{"compound": "MgScNO", "space_group": "P4/mmm, no. 123", "system": "under an applied pressure of 10 GPa", "method": "r²SCAN", "minimum optical phonon frequency ω_min at the Γ point (imaginary modes negative) [cm⁻¹]": 271.5, "direction-averaged lattice contribution to the thermal conductivity at room temperature [W m⁻¹ K⁻¹]": 39.49, "lattice thermal conductivity perpendicular to the c axis at room temperature [W m⁻¹ K⁻¹]": 40.03, "κL along the c axis at room temperature [W m⁻¹ K⁻¹]": 38.42, "mean κ_lat of the monoisotopic crystal at room temperature [W m⁻¹ K⁻¹]": 41.14}
{"compound": "AuCu", "space_group": "Pm-3m, no. 221", "method": "PBEsol+SOC", "remark": "doubtful", "avg. Fermi velocity vF [10⁵ m/s]": 10.47}
{"compound": "rock-salt SrO", "space_group": "Fm-3m", "system": "+1.6% biaxial strain in the (001) plane", "method": "PET-OMat-S (machine-learned potential)", "energy relative to the unstrained structure [meV atom⁻¹]": 4.637, "average in-plane stress (σxx + σyy)/2 (tensile > 0) [GPa]": 2.538}
{"compound": "SrPtPdGa2", "space_group": "I-4m2, no. 119", "method": "PBEsol", "remark": "doubtful", "intrinsic resistivity at 300 K [micro-ohm cm]": 25.6}
{"compound": "Cs2RbKI4", "space_group": "Cmmm, no. 65", "method": "PBEsol", "volume per atom [Å3/atom]": 51.3}
{"compound": "InGa2AlAsP3", "space_group": "Cm, no. 8", "method": "PBEsol", "remark": "doubtful", "static εr": 13.1}
{"compound": "K2ZnGeCl6", "space_group": "R3, no. 146", "system": "biaxially strained by -1.5% in the (10-10) plane", "method": "GLLB-SC", "theoretical direct band gap [eV]": 6.167}
{"compound": "CaGa2SiN4", "space_group": "I-42m", "system": "at 12 GPa", "method": "HSE03", "theoretical band-gap energy [eV]": 3.31}